crystal & case & theory & remark & mean Br-Ti ICOHP (added Br bonded to 2 Ti) [eV] & mean Br-Ti bond order ICOBI (added Br bonded to 2 Ti) \\
\hline
originally bare rutile-type TiO2(110) slab with 3.5 O nm⁻² removed and 2 Br added in place of each & lateral cell area of 1.15 nm² & r²SCAN+rVV10 & from a provisional projection; sensitive to the slab's thickness & -2.68 & 0.53 \\